BaAu2Zn2 (space group No. 139) by r2SCAN -> abs. cross section per particle volume (small sphere in water, 400–700 nm) 21 μm²/μm³, abs. cross section per particle volume (small sphere in water, 700–1350 nm) 5.2 μm²/μm³
Ag2Au3Sn (space group Cmmm) by r2SCAN -> abs. cross section per particle volume (small sphere in water, 400–700 nm) 20 μm²/μm³, abs. cross section per particle volume (small sphere in water, 700–1350 nm) 2.6 μm²/μm³